Simulation summary

detailed balance with unit sticking on rev-vdW-DF2 run on Al(N(CH₃)₂)F₂(ads) on Ni₂Al₃(10-11) with outermost Al layer (remark: this method missed its lab check on binding energies) finished: log10 of the desorption rate constant in s⁻¹ at 200 °C = -11.8, log10 of the desorption rate constant in s⁻¹ at 300 °C = -6.6, log10 of the desorption rate constant in s⁻¹ at 400 °C = -2.9
detailed balance with unit sticking on r2SCAN+rVV10//rev-vdW-DF2 run on AlCl3 adsorbed on Al/Ru-terminated RuAl(110) (remark: the same calculation in rev-vdW-DF2 missed its lab check on binding energies; the slab's lower magnetic state isn't used) finished: log10 of the desorption rate constant in s⁻¹ at 200 °C = -10.5, log10 of the desorption rate constant in s⁻¹ at 300 °C = -5.9, log10 of the desorption rate constant in s⁻¹ at 400 °C = -2.7